Computed values

[r²SCAN] PbBa3Cl4F4 (No. 99): volume = 22.7 Å³ per atom